Computed values

crystal; space group; functional; bulk modulus [GPa]
FeSb₂Se₄; C2/m, No. 12; r2SCAN+rVV10; 31
Sn₃PtCa; I4mm, No. 107; r²SCAN; 71
Zn₆MgSc; Amm2, No. 38; r²SCAN; 79
Sr3Ca4Sn3N2; Cmmm; r²SCAN; 47
Ir₇Si; Fm3̄m, No. 225; r²SCAN; 353
PtPd₂Sr₂; Immm, No. 71; r²SCAN; 75
Mg₂CuBaS₄; Cmcm, No. 63; r²SCAN; 64
ZnMnCr₂N; Amm2, No. 38; r²SCAN; 125
orthorhombic zinc monoarsenide; -; r²SCAN; 73
Zr2MoAg; P4/mmm; r²SCAN; 125
In₂Sr₃P₄; Pnnm, No. 58; r2SCAN+rVV10; 49
Cu₂Eu₂CaO₆; C2/c, No. 15; r²SCAN; 117
Ca₄BaSe₅; C2/m, No. 12; r2SCAN+rVV10; 50
Mg3Ir3Zn2B; P-62m; r²SCAN; 158
AlMoW₂; Ama2, No. 40; r²SCAN; 256
InTi₈Sb₂; C2/m, No. 12; r²SCAN; 103